According to DFT (r2SCAN), nickel iridium antimonide (NiIrSb) (P63/mmc) has a magnetization M of 0.0 μ_B/atom.